- CoCu$_{5}$ (Cmmm), at 5 GPa: SevenNet-l3i5 (machine-learned potential) Voigt–Reuss–Hill shear modulus 56.18 GPa, aggregate Young's modulus Y (VRH) 154.7 GPa, Poisson's ratio from the Hill-averaged bulk and shear moduli 0.376, aggregate compressional wave velocity V$_{P}$ 5.558 km/s, transverse sound velocity v$_{t}$ of the polycrystalline aggregate 2.474 km/s, Debye temperature from elastic wave velocities 369.8 K
- LaBiAl$_{2}$O$_{6}$ (P4/mmm): SevenNet-0 (machine-learned potential) Voigt–Reuss–Hill shear modulus 108.1 GPa, aggregate Young's modulus Y (VRH) 274.3 GPa, elastic stiffness constant C$_{11}$ 309.7 GPa, elastic stiffness constant C$_{12}$ 136.3 GPa, elastic stiffness constant C$_{13}$ 138.8 GPa, elastic stiffness constant C$_{33}$ 331.9 GPa
- ordered Hg$_{0.5}$Cd$_{0.5}$Te$_{0.5}$Se$_{0.5}$ (P4/mmm): PET-OMat-S (machine-learned potential) Voigt–Reuss–Hill shear modulus 21.43 GPa, aggregate Young's modulus Y (VRH) 56.48 GPa, elastic stiffness constant C$_{11}$ 82.20 GPa, elastic stiffness constant C$_{12}$ 44.72 GPa, elastic stiffness constant C$_{13}$ 33.44 GPa, elastic stiffness constant C$_{33}$ 79.36 GPa
- Ir2PtMn (Pmmm): MACE-MPA-0 (machine-learned potential) Voigt–Reuss–Hill shear modulus 115.3 GPa, aggregate Young's modulus Y (VRH) 299.1 GPa, max. Γ phonon freq. (computed cell) 203.4 cm-1, Poisson's ratio from the Hill-averaged bulk and shear moduli 0.297, aggregate compressional wave velocity V$_{P}$ 4.665 km/s, transverse sound velocity v$_{t}$ of the polycrystalline aggregate 2.505 km/s
- Mg$_{2}$AlBiO$_{6}$ (R3): MACE-MPA-0 (machine-learned potential) Voigt–Reuss–Hill shear modulus 84.33 GPa, aggregate Young's modulus Y (VRH) 215.7 GPa, elastic stiffness constant C$_{11}$ 289.5 GPa, elastic stiffness constant C$_{12}$ 114.2 GPa, elastic stiffness constant C$_{13}$ 97.68 GPa, elastic stiffness constant C$_{33}$ 268.4 GPa
- SrCaTeO$_{5}$ (Cm): SevenNet-l3i5 (machine-learned potential) Voigt–Reuss–Hill shear modulus 19.49 GPa, aggregate Young's modulus Y (VRH) 54.33 GPa, Poisson's ratio from the Hill-averaged bulk and shear moduli 0.393, aggregate compressional wave velocity V$_{P}$ 5.101 km/s, transverse sound velocity v$_{t}$ of the polycrystalline aggregate 2.138 km/s, Debye temperature from elastic wave velocities 283.8 K
- RbZnCoH$_{6}$ (P312): SevenNet-0+D3(BJ) (machine-learned potential) (remark: doubtful: it relaxed to a cell whose proportions differ from the given one's by over 8%) Voigt–Reuss–Hill shear modulus 18.84 GPa, aggregate Young's modulus Y (VRH) 49.78 GPa, elastic stiffness constant C$_{11}$ 91.47 GPa, elastic stiffness constant C$_{12}$ 50.13 GPa, elastic stiffness constant C$_{13}$ 20.66 GPa, elastic stiffness constant C$_{33}$ 66.44 GPa
- PuSn$_{3}$ (Pm-3m): MACE-MPA-0 (machine-learned potential) (remark: not the ground state) Voigt–Reuss–Hill shear modulus 32.09 GPa, aggregate Young's modulus Y (VRH) 84.44 GPa, elastic stiffness constant C$_{11}$ 108.3 GPa, elastic stiffness constant C$_{12}$ 60.26 GPa, elastic stiffness constant C$_{44}$ 38.98 GPa, Poisson's ratio from the Hill-averaged bulk and shear moduli 0.316
- AgNi$_{7}$ (R-3m): SevenNet-l3i5 (machine-learned potential) Voigt–Reuss–Hill shear modulus 61.13 GPa, aggregate Young's modulus Y (VRH) 164.6 GPa, elastic stiffness constant C$_{11}$ 298.6 GPa, elastic stiffness constant C$_{12}$ 142.0 GPa, elastic stiffness constant C$_{13}$ 107.8 GPa, elastic stiffness constant C$_{33}$ 294.0 GPa
- TbPtC$_{2}$ (Amm2): SevenNet-0 (machine-learned potential) Voigt–Reuss–Hill shear modulus 43.29 GPa, aggregate Young's modulus Y (VRH) 118.0 GPa, Poisson's ratio from the Hill-averaged bulk and shear moduli 0.363, aggregate compressional wave velocity V$_{P}$ 4.229 km/s, transverse sound velocity v$_{t}$ of the polycrystalline aggregate 1.960 km/s, Debye temperature from elastic wave velocities 273.2 K
- Mg$_{2}$ScVO$_{6}$ (R3): SevenNet-l3i5 (machine-learned potential) Voigt–Reuss–Hill shear modulus 61.48 GPa, aggregate Young's modulus Y (VRH) 160.0 GPa, elastic stiffness constant C$_{11}$ 248.9 GPa, elastic stiffness constant C$_{12}$ 120.4 GPa, elastic stiffness constant C$_{13}$ 72.56 GPa, elastic stiffness constant C$_{33}$ 199.7 GPa
- Y$_{2}$ScCu$_{9}$ (R-3m): SevenNet-0 (machine-learned potential) Voigt–Reuss–Hill shear modulus 24.67 GPa, aggregate Young's modulus Y (VRH) 68.50 GPa, elastic stiffness constant C$_{11}$ 134.1 GPa, elastic stiffness constant C$_{12}$ 87.39 GPa, elastic stiffness constant C$_{13}$ 80.12 GPa, elastic stiffness constant C$_{33}$ 155.2 GPa
- IrCo$_{8}$ (I4/mmm): PET-OMat-S (machine-learned potential) Voigt–Reuss–Hill shear modulus 96.13 GPa, aggregate Young's modulus Y (VRH) 241.6 GPa, elastic stiffness constant C$_{11}$ 328.6 GPa, elastic stiffness constant C$_{12}$ 43.00 GPa, elastic stiffness constant C$_{13}$ 127.1 GPa, elastic stiffness constant C$_{33}$ 236.0 GPa
- Ru$_{3}$Ag$_{2}$NiAl$_{2}$ (P4/mmm): PET-OMat-S (machine-learned potential) Voigt–Reuss–Hill shear modulus 46.47 GPa, aggregate Young's modulus Y (VRH) 126.4 GPa, elastic stiffness constant C$_{11}$ 193.4 GPa, elastic stiffness constant C$_{12}$ 109.9 GPa, elastic stiffness constant C$_{13}$ 144.0 GPa, elastic stiffness constant C$_{33}$ 171.3 GPa
- Na$_{2}$MgH$_{4}$ (I4/mmm): PBEsol Voigt–Reuss–Hill shear modulus 23.50 GPa, aggregate Young's modulus Y (VRH) 56.44 GPa, elastic stiffness constant C$_{12}$ 13.02 GPa, elastic stiffness constant C$_{13}$ 18.53 GPa, elastic stiffness constant C$_{33}$ 59.37 GPa
- Ta2MoO6 (P-31m): MACE-MPA-0 (machine-learned potential) Voigt–Reuss–Hill shear modulus 55.47 GPa, aggregate Young's modulus Y (VRH) 150.2 GPa, elastic stiffness constant C$_{11}$ 275.2 GPa, elastic stiffness constant C$_{12}$ 146.5 GPa, elastic stiffness constant C$_{13}$ 147.4 GPa, elastic stiffness constant C$_{33}$ 171.1 GPa
- ordered In$_{0.5}$Ga$_{0.5}$P$_{0.25}$Sb$_{0.75}$ (P-4m2): PBEsol Voigt–Reuss–Hill shear modulus 27.43 GPa, aggregate Young's modulus Y (VRH) 69.99 GPa, elastic stiffness constant C$_{11}$ 93.19 GPa, elastic stiffness constant C$_{12}$ 23.36 GPa, elastic stiffness constant C$_{13}$ 39.12 GPa, elastic stiffness constant C$_{33}$ 78.40 GPa
- ordered Mg$_{0.25}$Cd$_{0.75}$Se$_{0.25}$Te$_{0.75}$ (R3m): PET-MAD-S 1.6+D3(BJ) (machine-learned potential) Voigt–Reuss–Hill shear modulus 13.75 GPa, aggregate Young's modulus Y (VRH) 37.19 GPa, elastic stiffness constant C$_{11}$ 63.74 GPa, elastic stiffness constant C$_{12}$ 32.37 GPa, elastic stiffness constant C$_{13}$ 28.56 GPa, elastic stiffness constant C$_{33}$ 70.61 GPa
- TeAsI (P21/m): rev-vdW-DF2 Voigt–Reuss–Hill shear modulus 10.78 GPa, aggregate Young's modulus Y (VRH) 27.57 GPa, ΔE relative to P3m1 3.02 meV atom⁻¹, Poisson's ratio from the Hill-averaged bulk and shear moduli 0.278, harmonic average of the effective mass of holes over crystal directions 0.494 m_e
- NiB$_{2}$SiO$_{6}$ (R-3): CHGNet 0.3.0 (machine-learned potential) Voigt–Reuss–Hill shear modulus 77.98 GPa, aggregate Young's modulus Y (VRH) 198.8 GPa, elastic stiffness constant C$_{11}$ 371.6 GPa, elastic stiffness constant C$_{12}$ 122.6 GPa, elastic stiffness constant C$_{13}$ 59.82 GPa, elastic stiffness constant C$_{33}$ 190.5 GPa
- ordered Cd$_{0.25}$Hg$_{0.75}$S$_{0.75}$Te$_{0.25}$ (R3m): Stillinger-Weber (force field) Voigt–Reuss–Hill shear modulus 23.70 GPa, aggregate Young's modulus Y (VRH) 62.73 GPa, elastic stiffness constant C$_{11}$ 92.99 GPa, elastic stiffness constant C$_{12}$ 42.65 GPa, elastic stiffness constant C$_{13}$ 40.78 GPa, elastic stiffness constant C$_{33}$ 98.71 GPa
- Ta$_{2}$NbW$_{5}$ (Cmmm): PET-OMAD-S (machine-learned potential) Voigt–Reuss–Hill shear modulus 82.19 GPa, aggregate Young's modulus Y (VRH) 221.8 GPa, max. Γ phonon freq. (computed cell) 241.0 cm-1, energy per atom referenced to the I4/mmm atomic arrangement 2.362 meV atom⁻¹, Poisson's ratio from the Hill-averaged bulk and shear moduli 0.349, aggregate compressional wave velocity V$_{P}$ 4.503 km/s
- Y$_{3}$RuGa$_{3}$Ge$_{2}$ (P-62m): PET-MAD-S 1.6 (machine-learned potential) Voigt–Reuss–Hill shear modulus 54.94 GPa, aggregate Young's modulus Y (VRH) 134.8 GPa, elastic stiffness constant C$_{11}$ 128.8 GPa, elastic stiffness constant C$_{12}$ 40.46 GPa, elastic stiffness constant C$_{13}$ 59.29 GPa, elastic stiffness constant C$_{33}$ 182.1 GPa
- manganese hexafluorozirconate (R-3): PBEsol Voigt–Reuss–Hill shear modulus 20.69 GPa, aggregate Young's modulus Y (VRH) 40.63 GPa, elastic stiffness constant C$_{11}$ 37.41 GPa, elastic stiffness constant C$_{12}$ -14.18 GPa, elastic stiffness constant C$_{13}$ 10.67 GPa, elastic stiffness constant C$_{33}$ 41.83 GPa
- Nb$_{4}$TaC$_{4}$ (I4/m): MACE-MPA-0 (machine-learned potential) Voigt–Reuss–Hill shear modulus 142.1 GPa, aggregate Young's modulus Y (VRH) 362.0 GPa, elastic stiffness constant C$_{11}$ 467.5 GPa, elastic stiffness constant C$_{12}$ 155.8 GPa, elastic stiffness constant C$_{13}$ 150.9 GPa, elastic stiffness constant C$_{33}$ 557.0 GPa
- TlNiAlF$_{6}$ (P312): CHGNet 0.3.0 (machine-learned potential) Voigt–Reuss–Hill shear modulus 14.20 GPa, aggregate Young's modulus Y (VRH) 37.71 GPa, elastic stiffness constant C$_{11}$ 76.99 GPa, elastic stiffness constant C$_{12}$ 35.32 GPa, elastic stiffness constant C$_{13}$ 21.90 GPa, elastic stiffness constant C$_{33}$ 40.69 GPa
- Na$_{4}$GaBr$_{5}$ (C2/m): PET-OMat-S (machine-learned potential) Voigt–Reuss–Hill shear modulus 10.30 GPa, aggregate Young's modulus Y (VRH) 26.12 GPa, Poisson's ratio from the Hill-averaged bulk and shear moduli 0.268, aggregate compressional wave velocity V$_{P}$ 3.155 km/s, transverse sound velocity v$_{t}$ of the polycrystalline aggregate 1.776 km/s, Debye temperature from elastic wave velocities 192.5 K
- In$_{2}$Al$_{5}$P$_{5}$Sb$_{2}$ (R3m): MACE-MPA-0 (machine-learned potential) Voigt–Reuss–Hill shear modulus 30.94 GPa, aggregate Young's modulus Y (VRH) 81.33 GPa, elastic stiffness constant C$_{11}$ 119.9 GPa, elastic stiffness constant C$_{12}$ 50.52 GPa, elastic stiffness constant C$_{13}$ 46.91 GPa, elastic stiffness constant C$_{33}$ 129.3 GPa
- Mo2WAl (P4/mmm): PET-MAD-S 1.6 (machine-learned potential) Voigt–Reuss–Hill shear modulus 75.35 GPa, aggregate Young's modulus Y (VRH) 201.9 GPa, elastic stiffness constant C$_{11}$ 305.7 GPa, elastic stiffness constant C$_{12}$ 144.2 GPa, elastic stiffness constant C$_{13}$ 184.2 GPa, elastic stiffness constant C$_{33}$ 253.7 GPa
- Mn$_{6}$AlGe (P-6m2): MACE-MPA-0 (machine-learned potential) (remark: not the ground state) Voigt–Reuss–Hill shear modulus 51.07 GPa, aggregate Young's modulus Y (VRH) 130.8 GPa, elastic stiffness constant C$_{11}$ 186.5 GPa, elastic stiffness constant C$_{12}$ 105.0 GPa, elastic stiffness constant C$_{13}$ 23.47 GPa, elastic stiffness constant C$_{33}$ 220.7 GPa
- MgHg3Te4 (P-4m2): PET-OMat-S (machine-learned potential) Voigt–Reuss–Hill shear modulus 13.85 GPa, aggregate Young's modulus Y (VRH) 36.43 GPa, elastic stiffness constant C$_{11}$ 56.47 GPa, elastic stiffness constant C$_{12}$ 15.47 GPa, elastic stiffness constant C$_{13}$ 27.12 GPa, elastic stiffness constant C$_{33}$ 42.84 GPa
- BeMg2SeTe2 (Imm2): SevenNet-0+D3(BJ) (machine-learned potential) Voigt–Reuss–Hill shear modulus 12.85 GPa, aggregate Young's modulus Y (VRH) 35.49 GPa, Poisson's ratio from the Hill-averaged bulk and shear moduli 0.381, aggregate compressional wave velocity V$_{P}$ 4.034 km/s, transverse sound velocity v$_{t}$ of the polycrystalline aggregate 1.772 km/s, Debye temperature from elastic wave velocities 199.8 K